DFT results

ωB97X-D3(BJ) gives gaseous FeOCl2⁺ (sextet, rearranged, cation of: dichlorooxoiron) a harmonic normal-mode frequency no. 1 of 6 counted from the lowest of 27 1/cm, a harmonic normal-mode frequency no. 2 of 6 counted from the lowest of 83 1/cm, a harmonic normal-mode frequency no. 3 of 6 counted from the lowest of 203 1/cm, a harmonic normal-mode frequency no. 4 of 6 counted from the lowest of 490 1/cm, a harmonic normal-mode frequency no. 5 of 6 counted from the lowest of 656 1/cm and a harmonic normal-mode frequency no. 6 of 6 counted from the lowest of 771 1/cm.
r2SCAN+rVV10 predicts that atomic Cl adsorbed on bare Au(111) (coverage 0.86 per nm²) (remark: the real surface's reconstruction is left out) has a Bader net charge on the adsorbed molecule or its fragments of -0.43 e, a ΔWF on adsorption of 0.15 eV and an absolute net spin population of the adsorbate from Hirshfeld analysis of 0.00 Bohr magnetons.
r2SCAN-D4/SMD//B3LYP-D4 predicts that the Si(SiH3)3-H + ClO⁻ reaction (aqueous Si-H oxidation, cluster model of Si) (3 additional explicit water molecules, 1 M etchant, stepwise oxidation) (remark: this method missed its lab check) has a complexation free energy at 25 °C (reactant complex minus separated reactants) of 35.1 kJ/mol, an activation free energy from the separated reactants to the first transition state (Si–O bond formation) at 25 °C of 60.0 kJ/mol, a Gibbs free energy of the intermediate (adduct) relative to the separated reactants at 25 °C of 47.4 kJ/mol, a Gibbs energy of the second transition state relative to the separated reactants (H-O forms, Si-H breaks and O-Cl breaks, 25 °C) of 50.5 kJ/mol and a free energy of the product complex with respect to the isolated reactants at 25 °C of -353.6 kJ/mol.
transition-state theory on r2SCAN+rVV10 gives the reaction Ru(tmm)(CO)3 → C7H5O3Ru* + H* (by C-H scission; Ru(tmm)(CO)3 = tricarbonyl(trimethylenemethane)ruthenium) at a full inhibitor layer of methanethiol (bound by MeSH → CH3S* + ½ H2; 6.3 per nm²), less one molecule per cell, on bare ruthenium(0001) (10 Pa gas pressure, 1.57 nm² cell) (remark: not checked against measurements; an unconfirmed saddle; the inhibitors move aside, over an unknown barrier; with estimated vibrations) an Arrhenius activation energy Ea with the adsorbed state as initial state, T = 250 °C of 0.59 eV, a log10(A / s⁻¹) for the reaction from the adsorbed state at 250 °C of 12.5, a log10 of the forward rate constant from the adsorbed state (s⁻¹) at 250 °C of 6.8 and a decadic logarithm of the reaction probability per incident molecule at 250 °C of -5.8.
ωB97M-V//ωB97X-D3(BJ) gives the gas-phase dissociation SiMe(NH2)2⁻ → Si(NH2)2 + CH3⁻ (remark: not checked against measurements) an E_diss at 0 K of 2.30 eV.
RPBE on rescaled r2SCAN geometries predicts that a free-standing 1.32 nm diameter [100] nanowire of Nb (space group Im-3m) (25 atoms per repeat) (remark: this method missed its lab check on elements' work functions) has a workfunction ϕ of 3.82 eV.
B2GP-PLYP-D3(BJ)//ωB97X-D3(BJ) predicts that the gas-phase dissociative electron attachment e⁻ + MeN=CH2 → H2CN⁻ + CH3 (parent molecule: N-methylmethanimine) (remark: not checked against measurements) has a thermodynamic threshold energy at 0 K of 2.53 eV.
r2SCAN + T-matrix and Boltzmann transport predicts that Sn on Ga's site in zinc-blende GaSb (space group F-43m) (charge +1, no free-carrier scattering, 1e20 defects/cm³) (remark: this method missed its lab check on dopants that give free carriers; the defect's scattering is probably a little low) has a phonon thermal conductivity at 300 K with mean free paths limited to 20 nm by boundary scattering of 4.17 W/mK, a phonon thermal conductivity at 300 K with mean free paths limited to 100 nm by boundary scattering of 9.31 W/mK and a phonon thermal conductivity at 300 K with mean free paths limited to 1000 nm by boundary scattering of 18.9 W/mK.